DFT results

Formula & Space group & Case & Method & Remark & Result \\
\hline
Ni₂SSe(112̄0) surface & P6̄m2, No. 187 & film 7.1 angstroms in thickness & DFT (PBE) & - & mean distance to the nearest neighbour 2.255 Å; distance between the film's outermost nuclei 7.634 Å; shortest distance between two atoms 2.210 Å \\
In2Ga3P5 & Cm & (010) surface, 6.0 Å film & DFT (PBE) & - & mean distance to the nearest neighbour 2.405 Å; distance between the film's outermost nuclei 4.620 Å; shortest distance between two atoms 2.341 Å \\
CdGeP₂(112̄0) surface & R3m, No. 160 & film 6.0 angstroms in thickness & DFT (PBEsol) & - & mean distance to the nearest neighbour 2.334 Å; distance between the film's outermost nuclei 4.785 Å; shortest distance between two atoms 2.226 Å \\
MoReS₄ & C2/m, No. 12 & two-dimensional structure, 2 ML & PBE+D3(BJ) & - & mean distance to the nearest neighbour 2.387 Å; height between the outermost atoms 9.321 Å; mean spacing of the layers 6.035 Å \\
AuCuSn2 & Pnnm & (001) surface, 4.4 Å film & DFT (PBE) & - & mean distance to the nearest neighbour 2.684 Å; distance between the film's outermost nuclei 2.455 Å; shortest distance between two atoms 2.665 Å \\
N₂NbTa(110) surface & Cmc2₁, No. 36 & film 8.2 angstroms in thickness & DFT (r2SCAN) & - & mean distance to the nearest neighbour 2.115 Å; distance between the film's outermost nuclei 7.130 Å; shortest distance between two atoms 1.975 Å \\
BiSbTe3 & R3m & sheet, 1 layer & PBE+D3(BJ) & - & mean distance to the nearest neighbour 3.051 Å; height between the outermost atoms 7.495 Å; lattice constant a 4.292 Å \\
WTiO4 & I-4m2 & (100) surface, 7.8 Å film & DFT (PBEsol) & - & mean distance to the nearest neighbour 1.884 Å; distance between the film's outermost nuclei 6.747 Å; shortest distance between two atoms 1.786 Å \\
NbO₄W(100) surface & Cmmm, No. 65 & film 14.1 angstroms in thickness & DFT (PBE) & - & mean distance to the nearest neighbour 1.980 Å; distance between the film's outermost nuclei 13.69 Å; shortest distance between two atoms 1.841 Å \\
RhCo & R-3m & (10-10) surface, 6.1 Å film & DFT (PBE) & - & mean distance to the nearest neighbour 2.503 Å; distance between the film's outermost nuclei 5.178 Å; shortest distance between two atoms 2.413 Å \\
MgO₂Zn(112̄0) surface & R3̄m, No. 166 & film 9.0 angstroms in thickness & DFT (PBEsol) & - & mean distance to the nearest neighbour 2.037 Å; distance between the film's outermost nuclei 7.442 Å; shortest distance between two atoms 1.993 Å \\
TiVMnFe & P4mm & (110) surface, 8.1 Å film & DFT (PBEsol) & doubtful & mean distance to the nearest neighbour 2.377 Å; distance between the film's outermost nuclei 6.337 Å; shortest distance between two atoms 2.313 Å \\
SiYb & - & slab cut parallel to the (001) plane, approximately 8 Å thick, with C on the outermost Si sites & DFT (PBEsol) & - & mean distance to the nearest neighbour 2.284 Å; height between the outermost atoms 6.097 Å; distance from a replaced site to the nearest atom of the rest of the film 1.838 Å \\
B2 ClK(110) surface & - & film 13.2 angstroms in thickness & DFT (r2SCAN) & - & mean distance to the nearest neighbour 3.240 Å; distance between the film's outermost nuclei 10.69 Å; shortest distance between two atoms 3.213 Å \\
CuO₂Sn(100) surface & P4/nmm, No. 129 & film 5.7 angstroms in thickness & DFT (PBEsol) & - & mean distance to the nearest neighbour 2.024 Å; distance between the film's outermost nuclei 3.973 Å; shortest distance between two atoms 1.872 Å \\
Cd2PCl & P3m1 & sheet, 2 layers & PBE+D3(BJ) & - & mean distance to the nearest neighbour 2.547 Å; height between the outermost atoms 10.67 Å; mean spacing of the layers 6.879 Å \\